Simulation summary

We ran r²SCAN on substitutional Sb on the Te site (Sb_Te) (next to 5 Ba and 1 Ca) in orthorhombic ordered Ba0.75Ca0.25Te in Cmmm (1-in-16 replacement) and found that its calculated largest eigenvalue gap in the neighborhood of the Fermi level is 1.042 eV and its calculated HOMO-LUMO energy gap ΔEHL is 0.162 eV.